Simulation summary

DFT-r2SCAN run on elemental silicon-I, Bi–Pt defect pair (BiSi–PtSi), net magnetization 0 μB (q = +1), 1 μB (q = 0) (remark: the spin is unsure; from an extrapolated curve; such values missed their lab check) finished: lattice relaxation energy in charge state 0, starting from the relaxed structure of charge state +1 = 0.16 eV, S (q = 0, from the q = +1 geometry) = 14
DD-PBE0 on HSE06 geometries run on zinc-blende gallium monoarsenide, Hf incorporated on the Ga sublattice (HfGa), charge 0, spin 1/2, about D2 symmetry, nucleus: As with 4 Ga at 2.44 to 2.46 Å, 6.23 Å from the atom with the most spin, mean of 4 alike (remark: the isotropic part lacks core polarization) finished: isotropic hyperfine coupling to arsenic-75 = 15.1 MHz, ⁷⁵As dipolar hyperfine coupling A_dip (A∥ = A_iso + 2A_dip) = 1.40 MHz